First-principles data

Formula, Space group, System, Method, Remark, Result
wurtzite-type AlN with calcium substituted on 12.5% and germanium on 12.5% of the cation sites, -, "unstressed, disorder represented by a single Al36Ca6Ge6N48 quasirandom cell", r2SCAN+rVV10, -, ρ 3.579 g/cm3; effective frequency of polar phonons polarized perpendicular to c 598 cm^-1; effective polar optical phonon frequency parallel to the c axis 564 cm^-1
tetragonal (P42/nmc) ZrO2 with Be on 3.12% of the cation sites and compensating vacancies on 1.56% of the O sites, -, "clamped to the polar phase's (111) plane at 0% biaxial strain, in its own lowest orientation, one quasi-random Zr31BeO63 cell", r2SCAN+rVV10, -, ρ 5.957 g/cm3; effective polar-mode frequency 228 cm^-1
lithium aluminide (LiAl), Fd-3m, "site-exchange disorder, degree of long-range order η = 0.75, 1 for perfect order, 0 for a random alloy", DFT-PBEsol, -, mass density 1.75 g/cm3; volume change relative to the perfect crystal with the same number of lattice sites (uncertainty at least 0.5 percentage points) 1.0 %
"P:Hf0.5Zr0.5O2, tetragonal P42/nmc, 12.5% cation-site substitution with 3.12% cation-site vacancies as charge compensation", -, "unstressed, disorder represented by a single Zr14Hf13P4O64 quasirandom cell", r2SCAN+rVV10, "the tetragonal cell is distorted, and is tetragonal only on average", ρ 7.382 g/cm3; effective polar-mode frequency 275 cm^-1
solid Ru(C14H20Si2) (C14H20Si2 has SMILES C[Si](C)(c1ccc[cH-]1)[Si](C)(C)[c-]1cccc1), -, "molecular crystal, space group P21/c, Z = 4 in the primitive cell, hypothetical structure based on the Os analogue", rev-vdW-DF2, -, mass density 1.608 g/cm3; cell edge length parallel to the unique axis 8.371 angstrom
AlZr, Cmcm, "site-exchange disorder, degree of long-range order η = 0.75, 1 for perfect order, 0 for a random alloy", DFT-PBEsol, "a cell changed shape, which a film might not allow", mass density 5.11 g/cm3; volume change relative to the perfect crystal with the same number of lattice sites (uncertainty at least 0.5 percentage points) 0.1 %
"Ce-doped m-HfO2 (P21/c), 6.25 cat% Ce", -, "coherent with the (111) plane of the polar phase at +3% biaxial strain, in its own most stable orientation, one SQS supercell (Hf30Ce2O64)", r2SCAN+rVV10, -, ρ 10.127 g/cm3; effective polar-mode frequency 325 cm^-1
tetragonal (P42/nmc) HfO2 with Al on 6.25% of the cation sites and compensating vacancies on 1.56% of the O sites, -, "clamped to the polar phase's (001) plane at -1% biaxial strain, in its own lowest orientation, one quasi-random Hf30Al2O63 cell", r2SCAN+rVV10, "the tetragonal cell is distorted, and is tetragonal only on average", ρ 10.243 g/cm3; effective polar-mode frequency 264 cm^-1
monoclinic (P21/c) ZrO2 with Sc on 6.25% of the cation sites and compensating vacancies on 1.56% of the O sites, -, "clamped to the polar phase's (111) plane at +3% biaxial strain, in its own lowest orientation, one quasi-random Zr30Sc2O63 cell", r2SCAN+rVV10, -, ρ 5.783 g/cm3; effective polar-mode frequency 335 cm^-1
wurtzite-type AlN with zinc substituted on 33.3% and vanadium on 16.7% of the cation sites, -, "unstressed, disorder represented by a single Al24Zn16V8N48 quasirandom cell", r2SCAN+rVV10, -, ρ 4.370 g/cm3
"Pca2₁ Hf0.75Zr0.25O2 with 6.25% Sr on cation sites, compensated by vacancies on 3.12% of O sites", -, "unstressed, disorder represented by a single Hf23Zr7Sr2O62 quasirandom cell", r2SCAN+rVV10, -, ρ 9.076 g/cm3; effective polar-mode frequency 299 cm^-1
wurtzite-type GaN with scandium substituted on 8.33% of the cation sites, -, "(0001) film, equibiaxial strain 0%, one SQS realization, cell contents Ga44Sc4N48", r2SCAN+rVV10, -, ρ 5.875 g/cm3; effective frequency of polar phonons polarized perpendicular to c 552 cm^-1; effective polar optical phonon frequency parallel to the c axis 519 cm^-1
wurtzite-type ZnO with beryllium substituted on 8.33% of the cation sites, -, "(0001) film, equibiaxial strain -2%, one SQS realization, cell contents Zn44Be4O48", r2SCAN+rVV10, -, ρ 5.803 g/cm3; effective frequency of polar phonons polarized perpendicular to c 434 cm^-1; effective polar optical phonon frequency parallel to the c axis 429 cm^-1
"Hf0.5Zr0.5O2:(Sc,Ta) in the polar Pca2₁ phase, on 3.12% and 3.12% of cation sites respectively", -, "unstressed, disorder represented by a single Hf15Zr15ScTaO64 quasirandom cell", r2SCAN+rVV10, -, ρ 8.232 g/cm3; effective polar-mode frequency 309 cm^-1
"Si-doped m-HfO2 (P21/c), 6.25 cat% Si", -, "coherent with the (111) plane of the polar phase at 0% biaxial strain, in its own most stable orientation, one SQS supercell (Hf30Si2O64)", r2SCAN+rVV10, the monoclinic phase is strongly distorted, ρ 9.649 g/cm3; effective polar-mode frequency 279 cm^-1
"Hf0.5Zr0.5O2 with the monoclinic P21/c structure, Zn acceptors on 3.12% of the cation sublattice, O-site vacancies (1.56%) providing charge compensation", -, "coherent with the (111) plane of the polar phase at -2% biaxial strain, in its own most stable orientation, one SQS supercell (Zr16Hf15ZnO63)", r2SCAN+rVV10, the monoclinic phase is strongly distorted, ρ 7.862 g/cm3; effective polar-mode frequency 303 cm^-1
wurtzite-type GaN with magnesium substituted on 8.33% and hafnium on 8.33% of the cation sites, -, "(0001) film, equibiaxial strain 0%, one SQS realization, cell contents Ga40Mg4Hf4N48", r2SCAN+rVV10, -, ρ 6.310 g/cm3; effective frequency of polar phonons polarized perpendicular to c 544 cm^-1; effective polar optical phonon frequency parallel to the c axis 486 cm^-1
"Pca2₁ HfO2 with 6.25% Sr on cation sites, compensated by vacancies on 3.12% of O sites", -, "unstressed, disorder represented by a single Hf30Sr2O62 quasirandom cell", r2SCAN+rVV10, -, ρ 10.067 g/cm3; effective polar-mode frequency 300 cm^-1
polar Pca2₁ phase of ZrO2 with 6.25 cat.% Y and F on 3.12% of anion sites, -, "unstressed, disorder represented by a single Zr30Y2O62F2 quasirandom cell", r2SCAN+rVV10, -, ρ 5.971 g/cm3; effective polar-mode frequency 303 cm^-1
ZrO2 in space group Pca2₁ (No. 29), -, at the equilibrium lattice parameters, r2SCAN+rVV10, -, ρ 6.037 g/cm3; effective polar-mode frequency 307 cm^-1
amorphous Ti37Al27C36, -, -, DFT (r2SCAN), not checked against measurements; a learned potential made the glass, density 3.90 g/cm³; rough bulk modulus 140 GPa
solid Al2(C5H8N3)2(Me)4 (C5H8N3 has SMILES C1CN2CC[N-]C2=N1), -, "molecular crystal, P-1, Z = 2 (primitive cell), ordered model of the disordered structure", rev-vdW-DF2, -, mass density 1.284 g/cm3
"P42/nmc-phase ZrO2 whose cation sites are 12.5% La and whose O sites are 3.12% vacant, the vacancies compensating the dopant", -, "coherent with the (111) plane of the polar phase at 0% biaxial strain, in its own most stable orientation, one SQS supercell (Zr28La4O62)", r2SCAN+rVV10, "the tetragonal cell is distorted, and is tetragonal only on average", ρ 6.105 g/cm3; effective polar-mode frequency 221 cm^-1
"Al/Ta co-substituted Hf0.5Zr0.5O2 (monoclinic, P21/c) with cation fractions of 6.25% and 6.25%, respectively", -, "coherent with the (001) plane of the polar phase at +2% biaxial strain, in its own most stable orientation, one SQS supercell (Hf14Zr14Al2Ta2O64)", r2SCAN+rVV10, -, ρ 7.881 g/cm3; effective polar-mode frequency 344 cm^-1